DFT results

HSE06 with spin–orbit coupling run on In0.125Al0.875As0.8125P0.1875/AlAs0.375P0.625 heterojunction, strained to GaAs (001) finished: conduction band discontinuity ΔEc (positive if higher in AlAs0.375P0.625) = -0.270 eV, valence band discontinuity ΔEv (positive if higher in In0.125Al0.875As0.8125P0.1875) = 0.240 eV, calculated energy gap of In0.125Al0.875As0.8125P0.1875 = 1.926 eV, calculated energy gap of AlAs0.375P0.625 = 1.895 eV